Task: estimate the r²SCAN result for C on Ga's site with added H near the interface of Si3N4 on the polar faces of GaN (distance from interface 1 0.5 Å, within GaN, (0001) Ga-face in contact with Si3N4) (remark: one site in one model; not checked against measurements).
Answer: binding energy (positive if bound) relative to interstitial H 4.9 Å into the GaN (Fermi level at the VBM of GaN) 1.31 eV and binding energy (positive if bound) relative to interstitial H 4.9 Å into the GaN (Fermi level at mid-gap of GaN) 1.31 eV